## cubic RuTi (space group Pm-3m), cleavage fracture on (100) planes, cleavage between adjacent Ti and Ru planes spaced 1.53 Å apart
r²SCAN results
remark: r2SCAN probably overstates the clean faces' magnetism
traction (at a rigid opening of 0.15 Å): 22.4 GPa
traction (at a rigid opening of 0.3 Å): 35.9 GPa
traction (at a rigid opening of 0.45 Å): 42.2 GPa
traction (at a rigid opening of 0.6 Å): 43.6 GPa
traction (at a rigid opening of 0.8 Å): 41.3 GPa
traction (at a rigid opening of 1.05 Å): 32.8 GPa

## tetragonal MoSi2 (space group I4/mmm), cleavage fracture on a (001) plane decorated with Co_Mo substitutional defects, C11b-type structure, Co coverage 2.44 nm⁻² (1 per 4 in-plane primitive cells), neutral supercell, cut across a 1.33 Å interplanar gap, both faces Si-terminated
r²SCAN results
traction (at a rigid opening of 0.25 Å): 26.2 GPa
traction (at a rigid opening of 0.45 Å): 32.8 GPa
traction (at a rigid opening of 0.55 Å): 33.3 GPa
traction (at a rigid opening of 0.65 Å): 32.8 GPa
traction (at a rigid opening of 0.9 Å): 28.2 GPa
traction (at a rigid opening of 1.4 Å): 15.2 GPa

## cubic CaF2 (space group Fm-3m), cleavage fracture on (100) planes, C1 (fluorite) structure, cleaved so that one plane's atoms go partly to each side, both faces ending in F
r²SCAN results
remark: this cut was chosen for its relaxed work, and a flat one may break fewer bonds
traction (at a rigid opening of 1.4 Å): 9.96 GPa
traction (at a rigid opening of 1.9 Å): 5.14 GPa
traction (at a rigid opening of 2.6 Å): 1.96 GPa
traction (at a rigid opening of 3.6 Å): 0.52 GPa

## hexagonal Ti2AlC (space group P63/mmc), cleavage fracture on (11-20) planes, MAX-phase structure, cut between atomic planes 1.53 Å apart, with Ti, Al and C outermost on both sides
r²SCAN results
remark: r2SCAN probably overstates the clean faces' magnetism
traction (at a rigid opening of 0.15 Å): 17.8 GPa
traction (at a rigid opening of 0.3 Å): 28.5 GPa
traction (at a rigid opening of 0.45 Å): 34.0 GPa
traction (at a rigid opening of 0.6 Å): 35.7 GPa
traction (at a rigid opening of 0.8 Å): 34.2 GPa
traction (at a rigid opening of 1.05 Å): 29.1 GPa

## hexagonal GaN (space group P63mc), decohesion at a (10-10) layer of interstitial hydrogen atoms, wurtzite-type, 2 H per planar primitive cell (12.09 at./nm²), electrically neutral cell, fracture through the 1.84 Å gap between atomic planes, Ga and N in the outermost layer of each face
r²SCAN results
remark: the guests' form in the crystal is probably only metastable
traction (at a rigid opening of 0.25 Å): 6.52 GPa
traction (at a rigid opening of 0.45 Å): 9.32 GPa
traction (at a rigid opening of 0.65 Å): 10.5 GPa
traction (at a rigid opening of 0.85 Å): 10.8 GPa
traction (at a rigid opening of 0.9 Å): 10.9 GPa
traction (at a rigid opening of 1.4 Å): 6.86 GPa

## cubic FeAl (space group Pm-3m), cleavage fracture on (211) planes, cleaved between atomic layers 1.16 Å apart, each surface terminated by both Fe and Al
r²SCAN results
remark: a lower, probably false magnetic state was set aside
traction (at a rigid opening of 1.4 Å): 23.2 GPa
traction (at a rigid opening of 1.9 Å): 13.5 GPa
traction (at a rigid opening of 2.6 Å): 5.29 GPa
traction (at a rigid opening of 3.6 Å): 1.29 GPa

## orthorhombic PtSi (space group Pnma), cleavage fracture on (100) planes, MnP-type cell with c > a > b, cleaved at a 0.81 Å layer spacing, leaving Si atoms topmost on each face
r²SCAN results
remark: in r2SCAN the structure is unstable, or nearly so, even before it's strained; another cut of this plane is weaker
traction (at a rigid opening of 1.05 Å): 19.7 GPa
traction (at a rigid opening of 1.4 Å): 11.9 GPa
traction (at a rigid opening of 1.9 Å): 5.19 GPa
traction (at a rigid opening of 2.6 Å): 1.66 GPa
traction (at a rigid opening of 3.6 Å): 0.51 GPa